Calculated properties

crystal & space group & method & net magnetization [Bohr magnetons per atom] \\
\hline
intermetallic Co24OsPt23 & Cmmm, #65 & r²SCAN & 1.24 \\
magnesium tetraboride (MgB4) & Pnma, #62 & r2SCAN+rVV10 & 0.00 \\